DFT results

With r2SCAN, we obtain for an O vacancy near the interface of amorphous Al2O3 on amorphous InGa3Zn2O8 (4.0 Å into the amorphous Al2O3 from interface 2, at a site bonded to 3 Al) (remark: one site in one model; one charge is only metastable; the same calculation in HSE06 missed its lab check) a transition level above valence band of amorphous InGa3Zn2O8 (+1/0) of 2.03 eV.
With TASK, we obtain for V_O with 2 added F near the a-HfO2/a-InGa3Zn2O8 interface (at a depth of 1.0 Å in amorphous HfO2 from interface 1) (remark: one site in one model; a metastable level in HSE06; the glass itself may hold the carrier; the same calculation in HSE06 missed its lab check) a transition level above valence band of amorphous InGa3Zn2O8 (+2/+1) of 0.53 eV.